Formula, Symmetry, System, Functional, Result
CaCrO4 (calcium chromate(VI)), "Cmcm, No. 63", hole-type charge carriers, r2SCAN + spin-orbit coupling, absolute Seebeck coefficient S(T = 300 K) at doping level N = 1e+18 cm⁻³ 699 μV K⁻¹; absolute Seebeck coefficient S(T = 300 K) at doping level N = 1e+19 cm⁻³ 501 μV K⁻¹; absolute Seebeck coefficient S(T = 300 K) at doping level N = 1e+20 cm⁻³ 304 μV K⁻¹; absolute Seebeck coefficient S(T = 300 K) at doping level N = 1e+21 cm⁻³ 118 μV K⁻¹
SrO2, I4/mmm, holes, r2SCAN + spin-orbit coupling, absolute Seebeck coefficient S(T = 600 K) at doping level N = 1e+18 cm⁻³ 813 μV K⁻¹; absolute Seebeck coefficient S(T = 600 K) at doping level N = 1e+19 cm⁻³ 615 μV K⁻¹; absolute Seebeck coefficient S(T = 600 K) at doping level N = 1e+20 cm⁻³ 417 μV K⁻¹; absolute Seebeck coefficient S(T = 600 K) at doping level N = 1e+21 cm⁻³ 228 μV K⁻¹